DFT results

bare GaN(10-10), ordered monolayer of the alcohol C18H38O (R-OH → RO* + H*, R = octadecyl, H* on a surface anion) / optB88-vdW on rev-vdW-DF2 geometries (remark: not checked against measurements; a small difference, which magnifies errors) / incremental reaction energy per added molecule (2.43 → 3.04 nm⁻², negative if exothermic) -4.9 eV / incremental reaction energy per added molecule (3.04 → 4.06 nm⁻², negative if exothermic) -4.9 eV